[MACE-MPA-0 (machine-learned potential)] AlB3P2As2 (P3m1) (remark: doubtful: it relaxed to a cell whose proportions differ from the given one's by over 8%): bulk elastic modulus = 103 GPa
[optB88-vdW] hexagonal Sn4Rh6La (P-6m2) (remark: doubtful: it includes the strain energy of another functional's geometry): ΔEf = -0.55 eV atom⁻¹
[DFT (r2SCAN)] tetragonal Pd4RhSc5 (P4/mmm), V_{Pd}^{0} center (8-fold site), relative to the pure elements, supercell of 40 atoms (remark: doubtful: a label or description may not fit the structure that was computed): E_form = 2.25 eV
[hybrid DFT (HSE06)] Cu2GeSe3 (Cm): N(E) within ~0.4 eV of EF = 0.060 states/eV per atom
[r2SCAN+rVV10] monoclinic NiCuSrF6 (C2), (1 0 0) surface plane, d_slab = 10.8 Å: maximum spin magnetic moment on a single atom = 1.751 μ_B
[WC] hexagonal Al5Nb12SiC6 (P-62m) (remark: doubtful: it includes the strain energy of another functional's geometry): ΔEf = -0.59 eV atom⁻¹
[DFT-PBEsol] Ni6Sc2Si, slab model of the (100) surface, thickness: approx. 8 Å, indexing: ordered cell, substitution: Co for outermost Ni: electron work function = 4.16 eV
[CAM-B3LYP] HfZrTiS3Se3 (R3) (remark: doubtful: it includes the strain energy of another functional's geometry): energy of mixing ΔE_mix (reference states: Zr2TiS3Se3 and Hf2TiS3Se3, both in space group R3) = 0.082 meV atom⁻¹